| Formula | Symmetry | System | Functional | Remark | Result |
|---|---|---|---|---|---|
| Sc$_{4}$FeAl$_{3}$ | P4/mmm | (110) face, t$_{film}$ = 9.1 Å | GGA-PBEsol | - | density of states N(E) averaged over approximately E$_{F}$ ± 0.2 eV 0.911 states/eV per atom; electron spin polarization in an energy window around E$_{F}$ -25.90 %; largest local spin magnetic moment μ$_{spin}$ 1.225 μB |
| Mg$_{4}$RhNi | P4/mmm | (110) face, t$_{film}$ = 11.0 Å | HSEsol | - | density of states N(E) averaged over approximately E$_{F}$ ± 0.2 eV 0.341 states/eV per atom |
| VW7Mo4Pd4 | I4mm | - | r²SCAN+SOC | doubtful: it includes the strain energy of another functional's geometry | formation energy 0.06 eV/atom |
| hexagonal GeSb4Te7 | P-3m1 | Rh substituting for Sb (site 1 of 2), 1 in 12 | r²SCAN+rVV10 | doubtful | substitution energy -0.11 eV |